Task: estimate the r²SCAN result for orthorhombic ZnGaON (Pmc2$_1$) (300 K).
Answer: ω at 50% κ$_{ph}$ accumulation (100 nm grains) 109 cm^-1 and ω at 90% κ$_{ph}$ accumulation (100 nm grains) 221 cm^-1

Task: estimate the r²SCAN result for hexagonal Ce$_3$AgSiS$_7$ (P6$_3$) (300 K).
Answer: ω at 50% κ$_{ph}$ accumulation (100 nm grains) 45 cm^-1 and ω at 90% κ$_{ph}$ accumulation (100 nm grains) 99 cm^-1

Task: estimate the r²SCAN+U result for double perovskite barium manganese tungstate (Fm3̄m) (T = 300 K).
Answer: ω at 50% κ$_{ph}$ accumulation (100 nm grains) 93 cm^-1 and ω at 90% κ$_{ph}$ accumulation (100 nm grains) 340 cm^-1

Q: What does r²SCAN+U give for orthorhombic BaGd$_2$NiO$_5$ (Immm) (300 K)?
A: The ω at 50% κ$_{ph}$ accumulation (100 nm grains) is 76 cm^-1 and the ω at 90% κ$_{ph}$ accumulation (100 nm grains) is 291 cm^-1.

Q: What does r²SCAN+rVV10 give for orthorhombic HfGeS$_3$ (Pnma) (600 K)?
A: The ω at 50% κ$_{ph}$ accumulation (100 nm grains) is 63 cm^-1 and the ω at 90% κ$_{ph}$ accumulation (100 nm grains) is 118 cm^-1.

Task: estimate the r²SCAN result for LaB5O9 (P21/c) (at 600 K).
Answer: ω at 50% κ$_{ph}$ accumulation (100 nm grains) 78 cm^-1 and ω at 90% κ$_{ph}$ accumulation (100 nm grains) 608 cm^-1

Q: What does r²SCAN+U give for tetragonal MgMnInO$_4$ (P4$_1$22) (300 K)?
A: The ω at 50% κ$_{ph}$ accumulation (100 nm grains) is 75 cm^-1 and the ω at 90% κ$_{ph}$ accumulation (100 nm grains) is 197 cm^-1.

Q: What does r²SCAN+rVV10 give for monoclinic ZrTeSeS (P2$_1$/m) (600 K)?
A: The ω at 50% κ$_{ph}$ accumulation (100 nm grains) is 50 cm^-1 and the ω at 90% κ$_{ph}$ accumulation (100 nm grains) is 114 cm^-1.